Calculated properties

GaAgCa4 [No. 15] was studied in DFT (r2SCAN), where its reflectance at 450 nm equals 64 %, its reflectance at 550 nm equals 67 %, its reflectance at 633 nm equals 68 % and its reflectance at 650 nm equals 68 %.
La2PTe [No. 160] was studied in r²SCAN+rVV10, where its reflectance at 450 nm equals 30 %, its reflectance at 550 nm equals 26 %, its reflectance at 633 nm equals 25 % and its reflectance at 650 nm equals 24 %.
Within DFT (r2SCAN), InIr4La2As3 [No. 115] is found to have a reflectance at 450 nm of 46 %, a reflectance at 550 nm of 45 %, a reflectance at 633 nm of 47 % and a reflectance at 650 nm of 47 %.
ZnNi7P2 [No. 139] was studied in DFT (r2SCAN), where its reflectance at 450 nm equals 54 %, its reflectance at 550 nm equals 58 %, its reflectance at 633 nm equals 59 % and its reflectance at 650 nm equals 60 %.